First-principles data

| Crystal | System | Theory | Remark | log10(reaction probability per collision from the gas) at 300 °C, site blocking by the layer ignored |
|---|---|---|---|---|
| reaction Ru(acac)3* → Ru(CH3C(O)CHC(CH2)O)(acac)2* + H* on Ru(0001) precovered with 5.7 NH per nm² | 1.59 nm² cell, acac: acetylacetonate | harmonic transition-state theory on optB88-vdW//rev-vdW-DF2 | the same calculation in rev-vdW-DF2 missed its lab check on clean surfaces' barriers; any barrier to entering the layer is left out; may be too fast, as any rise to the separated fragments isn't counted | 0.0 |
| Mo(C6H6)(CO)3(a) → Mo(CO)3(a) + C6H6(a) on Mo(110) precovered with 9.1 × 10¹⁴ NH/cm² | lateral cell area: 1.75 nm² | harmonic transition-state theory on optB88-vdW//rev-vdW-DF2 | the same calculation in rev-vdW-DF2 missed its lab check on clean surfaces' barriers; counts from the reactant's rearranged layer; the top may be too high, as its layer is in a higher form than the reactant's; only an estimate, as no saddle converged; may be too fast, as any rise to the separated fragments isn't counted | 0.0 |